Simulation summary

Ge₂STeSe₂ (space group #8); DFT (LDA) (remark: doubtful: it includes the strain energy of another functional's geometry); mixing enthalpy with respect to Cm Ge₂SSe₃ and Cm Ge₂STe₃ 9.640 meV atom⁻¹